Calculated properties

FeAl (Pm-3m), Pt substituting for Fe, 6.25% Pt
functional: DFT (r2SCAN)
remark: doubtful: the cells may be in different spin or electronic states, so their differences needn't come from the stated change
a-axis lattice constant: 2.926 angstrom
average nearest-neighbor distance at the 8-coordinate dopant site: 2.602 angstrom
relative change in volume per atom: 8.232 %

monoclinic IrPtGe<sub>2</sub> (P2<sub>1</sub>/m)
functional: DFT (r2SCAN)
a-axis lattice constant: 5.540 angstrom
b lattice parameter: 3.691 angstrom
c lattice constant: 6.247 angstrom

rhombohedral V<sub>2</sub>CoNiSi<sub>2</sub> (R-3m)
functional: DFT (r2SCAN)
a-axis lattice constant: 3.867 angstrom
c lattice constant: 18.83 angstrom
ρ: 5.632 g/cc
average distance from each atom to its closest neighbor: 2.332 angstrom
shortest nearest-neighbor distance: 2.303 angstrom

monoclinic SrBi<sub>2</sub>O<sub>4</sub> (C2/m), Sc at the Bi position (site 1 of 2), on 1 of 8 sublattice sites
functional: r2SCAN+rVV10
a-axis lattice constant: 18.85 angstrom
b lattice parameter: 4.294 angstrom
c lattice constant: 6.190 angstrom
average nearest-neighbor distance at the 4-coordinate dopant site: 2.029 angstrom
relative change in volume per atom: 0.266 %

yuanjiangite (AuSn), Zr at the Sn position, on 1 of 16 sublattice sites
functional: DFT (r2SCAN)
a-axis lattice constant: 4.349 angstrom
c lattice constant: 5.605 angstrom
average nearest-neighbor distance at the 6-coordinate dopant site: 2.836 angstrom
relative change in volume per atom: -0.213 %

rhombohedral Hf<sub>3</sub>Cr<sub>2</sub>C<sub>2</sub>N<sub>3</sub> (R3m)
functional: DFT (PBEsol)
a-axis lattice constant: 3.146 angstrom
c lattice constant: 36.58 angstrom

tetragonal NiCu<sub>8</sub> (I4/mmm), Li at the Cu position (next to 10 Cu and 2 Ni), on 1 of 24 sublattice sites
functional: DFT (PBEsol)
a-axis lattice constant: 7.520 angstrom
c lattice constant: 3.558 angstrom
average nearest-neighbor distance at the 12-coordinate dopant site: 2.509 angstrom
relative change in volume per atom: 0.023 %

orthorhombic In<sub>3</sub>Ga<sub>5</sub>P<sub>7</sub>As (Pmm2), Pb at the Ga position (site 4 of 5), on 1 of 10 sublattice sites
functional: DFT (r2SCAN)
a-axis lattice constant: 4.018 angstrom
b lattice parameter: 4.026 angstrom
c lattice constant: 22.93 angstrom
average nearest-neighbor distance at the 4-coordinate dopant site: 2.713 angstrom
relative change in volume per atom: 2.895 %

monoclinic Zr<sub>2</sub>Pt<sub>3</sub>Si<sub>4</sub> (P2<sub>1</sub>/c)
functional: DFT (r2SCAN)
a-axis lattice constant: 7.666 angstrom
b lattice parameter: 7.186 angstrom
c lattice constant: 5.464 angstrom

tetragonal SrRhSn (P4/nmm)
functional: DFT (r2SCAN)
a-axis lattice constant: 4.542 angstrom
c lattice constant: 7.516 angstrom
ρ: 6.625 g/cc
average distance from each atom to its closest neighbor: 2.879 angstrom
shortest nearest-neighbor distance: 2.680 angstrom

hexagonal RbCdCO<sub>3</sub>F (P-6c2), Na at the Rb position, on 1 of 6 sublattice sites
functional: DFT (r2SCAN)
a-axis lattice constant: 5.192 angstrom
c lattice constant: 9.011 angstrom
average nearest-neighbor distance at the 9-coordinate dopant site: 2.856 angstrom
relative change in volume per atom: -2.241 %

tetragonal ZrTa<sub>4</sub>Co (P4/mmm)
functional: DFT (PBEsol)
a-axis lattice constant: 3.215 angstrom
c lattice constant: 9.856 angstrom
ρ: 14.24 g/cc
average distance from each atom to its closest neighbor: 2.769 angstrom
average nearest-neighbor distance around Ta (CN = 12): 2.923 angstrom

cubic TaMn<sub>2</sub>Ga (Fm-3m)
functional: DFT (r2SCAN)
a-axis lattice constant: 6.150 angstrom

rhombohedral Sb<sub>2</sub>Se<sub>2</sub>Te (R3m), Ge at the Se position (6-fold site), on 1 of 14 sublattice sites
functional: r2SCAN+D3(BJ)
a-axis lattice constant: 4.099 angstrom
c lattice constant: 29.44 angstrom
average nearest-neighbor distance at the 6-coordinate dopant site: 2.869 angstrom
relative change in volume per atom: -1.051 %

monoclinic Ga<sub>3</sub>Al<sub>3</sub>P<sub>4</sub>As<sub>2</sub> (Pm), Se at the As position (next to 1 Al and 3 Ga), on 1 of 4 sublattice sites
functional: DFT (r2SCAN)
a-axis lattice constant: 6.818 angstrom
b lattice parameter: 3.935 angstrom
c lattice constant: 9.523 angstrom
average nearest-neighbor distance at the 4-coordinate dopant site: 2.539 angstrom
relative change in volume per atom: 0.508 %

tetragonal Ni<sub>6</sub>InSb (P4/mmm), Fe at the Ni position (next to 4 In and 8 Ni), on 1 of 24 sublattice sites
functional: DFT (r2SCAN)
a-axis lattice constant: 3.710 angstrom
c lattice constant: 7.342 angstrom
average nearest-neighbor distance at the 12-coordinate dopant site: 2.635 angstrom
relative change in volume per atom: 0.647 %

orthorhombic Ga<sub>5</sub>AlAs<sub>4</sub>Sb<sub>2</sub> (Pmm2), P at the Sb position (next to 2 Al and 2 Ga), dopant: P, 12.5%
functional: hybrid DFT (HSE06)
a-axis lattice constant: 4.108 angstrom
b lattice parameter: 4.113 angstrom
c lattice constant: 17.41 angstrom
average nearest-neighbor distance at the 4-coordinate dopant site: 2.403 angstrom
relative change in volume per atom: -1.526 %

tetragonal Fe<sub>6</sub>GaGe (P4/mmm)
functional: DFT (PBEsol)
a-axis lattice constant: 3.999 angstrom
c lattice constant: 5.643 angstrom
ρ: 8.784 g/cc
average distance from each atom to its closest neighbor: 2.442 angstrom
average nearest-neighbor distance around Ge (CN = 8): 2.436 angstrom

monoclinic Cu<sub>8</sub>Ti<sub>3</sub> (C2/m)
functional: DFT (r2SCAN)
a-axis lattice constant: 7.987 angstrom
b lattice parameter: 3.807 angstrom
c lattice constant: 9.774 angstrom
ρ: 7.667 g/cc
average distance from each atom to its closest neighbor: 2.559 angstrom
angle β between the conventional lattice vectors a and c: 108.2 deg

cubic Ba<sub>3</sub>SiO<sub>5</sub> (tribarium silicate) (P-43m)
functional: DFT (r2SCAN)
a-axis lattice constant: 5.489 angstrom

tetragonal SrCaNb<sub>2</sub>O<sub>6</sub> (I-42m), Bi at the Ca position, on 1 of 4 sublattice sites
functional: DFT (r2SCAN)
a-axis lattice constant: 5.620 angstrom
c lattice constant: 8.090 angstrom
average nearest-neighbor distance at the 8-coordinate dopant site: 2.905 angstrom
relative change in volume per atom: 0.395 %

cubic TiCu<sub>2</sub> (Fd-3m), Co at the Cu position, on 1 of 16 sublattice sites
functional: DFT (r2SCAN)
remark: doubtful
a-axis lattice constant: 6.852 angstrom
average nearest-neighbor distance at the 6-coordinate dopant site: 2.437 angstrom
relative change in volume per atom: -0.646 %

monoclinic In<sub>2</sub>GeGa<sub>2</sub>Te<sub>5</sub> (Cm)
functional: DFT (r2SCAN)
a-axis lattice constant: 7.433 angstrom
b lattice parameter: 4.277 angstrom
c lattice constant: 17.75 angstrom

orthorhombic Ag<sub>2</sub>La<sub>4</sub>HgSn (Pmmm), As at the Sn position, on 1 of 4 sublattice sites
functional: DFT (r2SCAN)
a-axis lattice constant: 3.810 angstrom
b lattice parameter: 7.692 angstrom
c lattice constant: 7.821 angstrom
average nearest-neighbor distance at the 14-coordinate dopant site: 3.538 angstrom
relative change in volume per atom: -1.343 %